NaHS [P4/nmm] / LC-ωPBE / strong-absorption edge at α = 10 × 10⁴ cm⁻¹: 9.739 eV / power reflection coefficient at 589 nm: 4.269 % / refractive index at a wavelength of 589 nm: 1.521 / imaginary part of the refractive index at 589 nm: 0.000 / refractive index at a wavelength of 193 nm: 1.623 / imaginary part of the refractive index at 193 nm: 0.000
Ta6W [C2/m] / EAM (force field) / Voigt–Reuss–Hill shear modulus: 76.49 GPa / Young's modulus E in the Hill approximation: 204.1 GPa / polycrystalline Poisson's ratio ν (Hill average): 0.334 / polycrystalline P-wave velocity: 4.242 km/s / speed of sound (shear waves, polycrystal): 2.117 km/s / Debye temperature from elastic wave velocities: 271.6 K